Simulation summary

DFT-HSE06 predicts that Al4TeSeS2 (P3m1) (biaxially strained by +1.5% in the (0001) plane) (remark: doubtful: it includes the strain energy of another functional's geometry) has a strain-induced change in total energy of -4.021 meV atom⁻¹.
DFT-r2SCAN gives ordered NbAs0.75P0.25 (C2) (biaxially strained by -0.8% in the (010) plane) a strain-induced change in total energy of 2.520 meV atom⁻¹ and a mean in-plane normal stress in the tension-positive convention of -2.796 GPa.
DFT-r2SCAN predicts that NaCuSe (P4/nmm) (uniaxial strain ε = +2.4% along [110]) has a strain-induced change in total energy of 1.307 meV atom⁻¹ and a uniaxial normal stress (compression negative) of 0.929 GPa.
rigid-ion Morse (force field) gives ordered Sn0.75Ge0.25O2 (Pmmm) (biaxially strained by -0.5% in the (001) plane) a strain-induced change in total energy of 1.071 meV atom⁻¹ and a mean in-plane normal stress in the tension-positive convention of -3.013 GPa.
PBE+D3(BJ) predicts that ordered Sn0.5Ge0.5Se2 (P2/m) (uniaxial strain ε = -1% along [001]) has a strain-induced change in total energy of 0.730 meV atom⁻¹ and a uniaxial normal stress (compression negative) of -0.949 GPa.
non-SCC DFTB (tight binding) predicts that α-quartz SiO2 (uniaxial strain ε = +2.25% along [0001]) has a strain-induced change in total energy of 1.311 meV atom⁻¹ and a uniaxial normal stress (compression negative) of 1.508 GPa.
PET-OMat-S (machine-learned potential) gives a sheet of HfVSe4 (+0.5% uniaxial strain along a shortest lattice vector) a strain-induced change in total energy of 0.173 meV atom⁻¹ and a uniaxial membrane stress (negative in compression) of 0.299 N/m.
GFN1-xTB (tight binding) predicts that hexagonal GaN (biaxially strained by +1% in the (0001) plane) has a strain-induced change in total energy of 1.741 meV atom⁻¹ and a mean in-plane normal stress in the tension-positive convention of 2.106 GPa.
DFT-PBE gives C15 NbCo2 (Fd-3m) (+3% biaxial strain in the (001) plane) (remark: doubtful) a strain-induced change in total energy of 22.93 meV atom⁻¹.
PET-OMat-S (machine-learned potential) predicts that Ti2IrPdSi4 (Pm) (uniaxial strain ∥ [010]: +1.5%, transverse dimensions constant) has a strain-induced change in total energy of 2.484 meV atom⁻¹ and a uniaxial normal stress (compression negative) of 3.449 GPa.
CHGNet 0.3.0 (machine-learned potential) predicts that W4GaAlC2 (P-6m2) (uniaxial strain ε = +1% along [0001]) has a strain-induced change in total energy of 0.240 meV atom⁻¹ and a uniaxial normal stress (compression negative) of 0.599 GPa.
Tersoff (force field) gives ordered Si0.5Ge0.5 (R3m) (biaxially strained by +0.8% in the (0001) plane) a strain-induced change in total energy of 1.676 meV atom⁻¹ and a mean in-plane normal stress in the tension-positive convention of 1.560 GPa.
rev-vdW-DF2 predicts that HfPdSe4 (P2/m) ((100) biaxial strain, ε∥ = +3%, ε⊥ = 0) has a strain-induced change in total energy of 14.31 meV atom⁻¹ and a mean in-plane normal stress in the tension-positive convention of 3.290 GPa.
MACE-MPA-0 (machine-learned potential) predicts that AlB5N6 (Cm) (+1.6% biaxial strain in the (001) plane) has a strain-induced change in total energy of 8.070 meV atom⁻¹ and a mean in-plane normal stress in the tension-positive convention of 11.77 GPa.
PET-OMat-S (machine-learned potential) predicts that HfZr2CN2 (Imm2) (sheared by +5.4% between the [001] and [100] axes) has a strain-induced change in total energy of 20.75 meV atom⁻¹ and a shearing stress of 10.16 GPa.
PET-OMat-S (machine-learned potential) gives Fe2GeS4 (Fd-3m) (biaxially strained by +1.6% in the (001) plane) a strain-induced change in total energy of 5.016 meV atom⁻¹ and a mean in-plane normal stress in the tension-positive convention of 3.027 GPa.
EAM (force field) gives Co2PtAl (Pmmm) (+1.6% biaxial strain in the (100) plane, other dimensions held) a strain-induced change in total energy of 7.689 meV atom⁻¹ and a mean in-plane normal stress in the tension-positive convention of 5.685 GPa.
DFT-PBEsol predicts that YAlO3 (R-3) (+1.5% biaxial strain in the (0001) plane, other dimensions held) has a strain-induced change in total energy of 6.608 meV atom⁻¹ and a mean in-plane normal stress in the tension-positive convention of 6.513 GPa.
CHGNet 0.3.0 (machine-learned potential) predicts that Ba2Ti2Fe2As4O (I4/mmm) ((001) biaxial strain, ε∥ = +3.6%, ε⊥ = 0) has a strain-induced change in total energy of 19.57 meV atom⁻¹ and a mean in-plane normal stress in the tension-positive convention of 4.094 GPa.
rigid-ion Morse (force field) predicts that BaSrZr2O6 (P4/mmm) (biaxially strained by -2.4% in the (110) plane) has a strain-induced change in total energy of 19.15 meV atom⁻¹ and a mean in-plane normal stress in the tension-positive convention of -9.156 GPa.
DFT-PBEsol predicts that SrB6 (Pm-3m) (uniaxial strain ∥ [110]: -2.4%, transverse dimensions constant) has a strain-induced change in total energy of 5.849 meV atom⁻¹ and a uniaxial normal stress (compression negative) of -7.479 GPa.
SevenNet-0 (machine-learned potential) gives a sheet of MnPTe3 (+1.5% biaxial strain in its plane) a strain-induced change in total energy of 2.070 meV atom⁻¹ and an average in-plane stress (tensile positive) of 0.561 N/m.
GFN1-xTB (tight binding) gives In2GaAlN4 (I-4) (biaxially strained by +1.5% in the (001) plane) a strain-induced change in total energy of 2.339 meV atom⁻¹ and a mean in-plane normal stress in the tension-positive convention of 1.686 GPa.
PET-MAD-S 1.6+D3(BJ) (machine-learned potential) gives LiGaAsCl (I212121) (biaxially strained by -2% in the (010) plane) a strain-induced change in total energy of 2.924 meV atom⁻¹ and a mean in-plane normal stress in the tension-positive convention of -1.103 GPa.